Computed values

1. Ba$_{3}$RuO$_{7}$ (P4/mbm, No. 127): r²SCAN resistivity times mean free path along worst axis 381 ×10⁻¹⁶ Ω m²
2. Ir2ZnIn2 (C2/c): r²SCAN resistivity times mean free path along worst axis 33.9 ×10⁻¹⁶ Ω m²
3. Mg$_{7}$Pd$_{2}$Zn (P3m1, No. 156): r²SCAN resistivity times mean free path along worst axis 14.0 ×10⁻¹⁶ Ω m²
4. V$_{6}$Ga$_{2}$P (P$\bar{6}$2m, No. 189): r²SCAN resistivity times mean free path along worst axis 28.2 ×10⁻¹⁶ Ω m²
5. VCr$_{4}$Mn$_{5}$ (P4/mmm, No. 123): r²SCAN resistivity times mean free path along worst axis 16.3 ×10⁻¹⁶ Ω m², spin polarisation of current 72 %
6. La$_{3}$Mg$_{3}$Ru$_{2}$ (C2/m, No. 12): r²SCAN resistivity times mean free path along worst axis 26.7 ×10⁻¹⁶ Ω m²
7. CeBi2Cu2O4S2 (I4/mmm, no. 139): r²SCAN resistivity times mean free path along worst axis 651 ×10⁻¹⁶ Ω m², spin polarisation of current 93 %
8. RuAl$_{3}$ (Cmcm, No. 63): r²SCAN resistivity times mean free path along worst axis 33.1 ×10⁻¹⁶ Ω m²
9. Ag2GaSe2S (Cc): r²SCAN resistivity times mean free path along worst axis 45.7 ×10⁻¹⁶ Ω m²
10. Ti$_{4}$CuAuN$_{2}$ (P$\bar{6}$m2, No. 187): r²SCAN resistivity times mean free path along worst axis 49.6 ×10⁻¹⁶ Ω m²
11. Ni$_{5}$Ga$_{6}$ (Immm, No. 71): r²SCAN resistivity times mean free path along worst axis 15.5 ×10⁻¹⁶ Ω m²
12. FePd2 (P-3m1): r²SCAN resistivity times mean free path along worst axis 13.5 ×10⁻¹⁶ Ω m², spin polarisation of current 21 %
13. Y$_{2}$Pt$_{9}$Sn (P4/mmm, No. 123): r²SCAN resistivity times mean free path along worst axis 21.6 ×10⁻¹⁶ Ω m²
14. Zr$_{3}$NbSb (C2/m, No. 12): r²SCAN resistivity times mean free path along worst axis 28.7 ×10⁻¹⁶ Ω m²
15. BaMg$_{4}$Ag$_{2}$Au (R$\bar{3}$m, No. 166): r²SCAN resistivity times mean free path along worst axis 33.6 ×10⁻¹⁶ Ω m², spin polarisation of current 10 %
16. Sr$_{2}$Ca$_{2}$Ga$_{3}$ (C2/m, No. 12): r²SCAN resistivity times mean free path along worst axis 48.8 ×10⁻¹⁶ Ω m²